[r²SCAN] Ge9 Si6 Sn1 (F-43m): mass density = 4.37 g cm⁻³, energy above the convex hull of competing phases = 40 meV per atom, cohesive energy = 4.10 eV atom⁻¹
[r²SCAN] Rb7Bi4Hf3TaO18 (Pm): formation enthalpy = -2.28 eV atom⁻¹
[r²SCAN] Ag3 C4 V6 (P-31m), (0001)-oriented surface: workfunction = 4.14 eV
[r²SCAN] La7NdBi7IO32 (P1), no spin: volume = 14.8 Å^3/atom